formula, symmetry, case, method, remark, result
AuIn4AlTe8, "P-42m, no. 111", -, HISS, -, theoretical E_g (direct) 1.291 eV
Cs3KAg2As2, Pm, -, DFT-PBEsol, -, polycrystalline longitudinal sound velocity 2.435 km/s; polycrystalline transverse sound velocity 1.252 km/s; elastic Debye temperature θ_D 129.2 K
MnNi2Pt9, "P-3m1, no. 164", -, DFT-r2SCAN, -, electronic DOS in a window of about ±0.4 eV centered on the Fermi energy 0.926 states/eV per atom; spin polarization near the Fermi level -21.60 %; max. atomic spin moment m_s 4.147 μ_B
Li3Ti3Ir3SnSi2, "Imm2, no. 44", +0.75% biaxial strain in the (100) plane, DSH, -, theoretical bandgap energy 1.76 eV
NbAlN2, "I41/amd, no. 141", -, r²SCAN+rVV10, -, atomic volume 9.7 Å^3/atom
LuCuSn, "P63/mmc, no. 194", -, DFT-PBEsol, without LO-TO splitting, maximum zone-center phonon frequency (no LO-TO splitting) 215 cm⁻¹
LuGdO4, Cm, -, SevenNet-0 (machine-learned potential), -, ΔH_f -2.95 eV atom⁻¹
Al2Ru, "Pmmm, no. 47", -, BEEF-vdW, -, electronic DOS in a window of about ±0.2 eV centered on the Fermi energy 0.200 states/eV per atom